First-principles data

crystal & space group & method & volume [Å³/atom] \\
\hline
ordered Al$_{0.5}$In$_{1.5}$NP & R3m, rhombohedral & SevenNet-l3i5 (machine-learned potential) & 19.1 \\
ordered Pt$_2$Ge$_{0.25}$Si$_{0.75}$ & Pm, monoclinic & DFT (LDA) & 14.5 \\